{"compound": "BaCdOPo", "space_group": "No. 186", "system": "+2.25% biaxial strain in the (10-10) plane", "method": "r2SCAN meta-GGA", "lowest zone-center optical phonon frequency (negative if imaginary) [cm^-1]": 25.25}
{"compound": "rutile hafnia", "space_group": "No. 136", "method": "HSE06 hybrid DFT", "calculated bandgap [eV]": 5.62, "experimental value": "HfO2 (phase not stated): band gap = 5.65 eV (indirect)"}
{"compound": "Ta2WTi2C5", "space_group": "P3m1", "method": "PET-OMat-S (machine-learned potential)", "enthalpy of formation [eV atom⁻¹]": -0.22}
{"compound": "PbClI", "space_group": "No. 156", "method": "DFT-LDA", "lowest zone-center optical phonon frequency (negative if imaginary) [cm^-1]": 68.12}
{"compound": "zinc-blende cadmium selenide", "space_group": "No. 216", "method": "M08-HX", "calculated bandgap [eV]": 3.75, "experimental value": "band gap = 1.7 eV (sphalerite, 300 K, direct)"}
{"compound": "VPt2S5Se", "space_group": "No. 156", "method": "HSE06+D3(BJ)", "V/N [Å3/atom]": 17.7}
{"compound": "Ba3As6N8O6", "space_group": "No. 147", "method": "GGA-PBEsol", "second-order elastic constant C33 [GPa]": 103.4, "second-order elastic constant C44 [GPa]": 31.86, "highest zone-center phonon frequency of the computed cell [cm^-1]": 928.5, "Poisson's ratio from the Hill-averaged bulk and shear moduli": 0.285, "isotropic aggregate VP [km s⁻¹]": 4.704, "speed of sound (shear waves, polycrystal) [km s⁻¹]": 2.578}
{"compound": "LiCaP", "space_group": "No. 187", "method": "r2SCAN meta-GGA", "calculated bandgap [eV]": 0.81}
{"compound": "TaCoNi", "space_group": "No. 74", "method": "SevenNet-l3i5 (machine-learned potential)", "arithmetic mean of the Voigt and Reuss shear moduli [GPa]": 79.76, "polycrystalline Young's modulus (Hill) [GPa]": 215.5, "highest zone-center phonon frequency of the computed cell [cm^-1]": 386.2, "Poisson's ratio from the Hill-averaged bulk and shear moduli": 0.351, "isotropic aggregate VP [km s⁻¹]": 5.174, "speed of sound (shear waves, polycrystal) [km s⁻¹]": 2.479}
{"compound": "PbCdTe2", "space_group": "No. 26", "method": "GGA-PBEsol", "enthalpy of formation [eV atom⁻¹]": -0.25}
{"compound": "In2Bi2S5", "space_group": "No. 164", "method": "HSE06+D3(BJ)", "V/N [Å3/atom]": 23.1}
{"compound": "RbCrF6", "space_group": "No. 148", "method": "MACE-MPA-0 (machine-learned potential)", "remark": "doubtful", "lowest zone-center optical phonon frequency (negative if imaginary) [cm^-1]": 24.81}